First-principles data

bare molybdenum (110) substrate, band of the C-C stretch of CH bonded to two C and Mo (mixed with the bend of CH bonded to two C and Mo; bend of CH bonded to two C and two Mo; the 2nd highest in wavenumber of 3 such; 2 modes per cell) at the reacting site after the step aniline → NHPh* + H* (aniline dissociates at a bond to H), 1.1 nm² cell | r²SCAN+rVV10 (remark: not checked against measurements; the product may have lower forms) | per-cell infrared absorption intensity for light polarized normal to the surface 0.0 km/mol
otherwise H-passivated (110) surface of Si, band of the bend of SiH bonded to three Si (4 modes per cell) at the reacting site after the step Ga(CH3)3(g) → Ga(CH3)2* + CH3* (at two bonded surface atoms (bare Si and bare Si)), 1.3 nm² cell | DFT-PBEsol (remark: not checked against measurements; the product may have lower forms; rough, from few k-points) | infrared intensity per cell, sum of the two in-plane polarizations 1100 km/mol
SiO2(101) (α-cristobalite, 4.9 single silanols/nm²), band of the O-H stretch of hydrogen-bonded OH bonded to Hf and Si (one mode per cell) at the reacting site after the step O-Hf(C5H5)(OH)2* + H2O → O-Hf(OH)3* + CpH (earlier: HfCp(NMe2)3 binds at O-H and loses NMe2 as HNMe2, then H2O replaces the grafted group's NMe2 with OH, releasing HNMe2 (twice)), 1.6 nm² cell | DFT-PBEsol (remark: not checked against measurements; the product may have lower forms) | per-cell infrared absorption intensity for light polarized normal to the surface 230 km/mol
hydroxylated m-HfO2(-111) with 2.3 terminal and 2.3 bridging OH groups per nm², band of the bend of OH bonded to two Hf (the 2nd highest in wavenumber of 4 such; one mode per cell) at the reacting site after the step O-H* + O-Hf(OH)3* → (O)2Hf(OH)2* + H2O (earlier: HfCl4 binds at O-H and loses Cl as HCl, then H2O replaces the grafted group's Cl with OH, releasing HCl (three times)), 1.3 nm² cell | rev-vdW-DF2 (remark: not checked against measurements; the product may have lower forms) | per-cell infrared absorption intensity for light polarized normal to the surface 21 km/mol
bare iridium (111) substrate, band of the antisymmetric deformation of CH3 bonded to Si (6 modes per cell) at the reacting site before the step SiMe3* → SiMe2* + Me* (earlier: SiMe3(NMe2) dissociates at its bond to NMe2), 1.0 nm² cell | DFT-PBEsol (remark: not checked against measurements) | per-cell infrared absorption intensity for light polarized normal to the surface 1.1 km/mol
amorphous InGaZnO4 surface with 6.9 OH groups per nm², band of the Zr-O stretch of OH bonded to In and Zr (one mode per cell) at the reacting site before the step O-ZrCl3* + H2O → O-ZrCl2(OH)* + HCl (earlier: ZrCl4 binds at O-H and loses Cl as HCl), 1.2 nm² cell | DFT-PBEsol (remark: not checked against measurements; one small patch, and a learned potential made the glass; other bonds also changed, which the equation doesn't show; less sure, as it couples to atoms that were held; rough, from few k-points) | infrared intensity per cell, sum of the two in-plane polarizations 330 km/mol
(2×1)-reconstructed Ge(100) surface with each dimer atom capped by a single H, band of the bend of GeH bonded to three Ge (2 modes per cell) at the reacting site before the step Ge-H* + HfCl4 → Ge-Cl* + HfHCl3, 1.3 nm² cell | r²SCAN+rVV10 (remark: not checked against measurements) | per-cell infrared absorption intensity for light polarized normal to the surface 0.3 km/mol
β-Si3N4(0001) (NH2: 6.0 nm⁻², NH: 6.0 nm⁻²), band of the rock of CH3 bonded to N (mixed with the antisymmetric N-C stretch of CH3 bonded to N; the 3rd highest in wavenumber of 3 such; 4 modes per cell) at the reacting site after the step N-H* + HfCp(NMe2)3 → N-Hf(C5H5)(NMe2)2* + HNMe2, 1.5 nm² cell | DFT-PBEsol (remark: not checked against measurements; the product may have lower forms) | per-cell infrared absorption intensity for light polarized normal to the surface 0.5 km/mol
hydroxylated α-Al2O3(0001) with a bridging OH density of 15.3 nm⁻², band of the C-C stretch of CH bonded to two C (mixed with the bend of CH bonded to two C; the highest in wavenumber of 3 such; 2 modes per cell) at the reacting site after the step O-H* + SiPh(OMe)3 → O-SiPh(OMe)2* + MeOH, 1.4 nm² cell | rev-vdW-DF2 (remark: not checked against measurements; the product may have lower forms) | per-cell infrared absorption intensity for light polarized normal to the surface 0.2 km/mol
bare Al(111), band of the rock of CH3 bonded to N (the 3rd highest in wavenumber of 4 such; 2 modes per cell) at the reacting site after the step SiMe3(NMe2) → SiMe3* + NMe2*, 1.1 nm² cell | r²SCAN+rVV10 (remark: not checked against measurements; the product may have lower forms) | per-cell infrared absorption intensity for light polarized normal to the surface 0.0 km/mol
bare Ru(0001), band of the antisymmetric Ru-N stretch of N bonded to C and three Ru (2 modes per cell) at the reacting site after the step NMe2* → NMe* + CH3* (earlier: NMe2 is adsorbed alone), 1.0 nm² cell | DFT-PBEsol (remark: not checked against measurements; the product may have lower forms) | per-cell infrared absorption intensity for light polarized normal to the surface 0.0 km/mol
hydroxylated m-ZrO2(001) with 7.5 bridging OH/nm², band of the Si-O stretch of O bonded to Si and two Zr (mixed with the skeletal bend at Si bonded to three C and O; one mode per cell) at the reacting site after the step O-H* + SiMe3(NMe2) → O-SiMe3* + HNMe2, 1.1 nm² cell | r²SCAN+rVV10 (remark: not checked against measurements; the product may have lower forms) | per-cell infrared absorption intensity for light polarized normal to the surface 200 km/mol